DFT results

At the DFT (r2SCAN) level, hexagonal CePd2Ga3 (P6/mmm) shows a resistivity–mean free path product along the worst axis of 16.8 ×10⁻¹⁶ Ω m².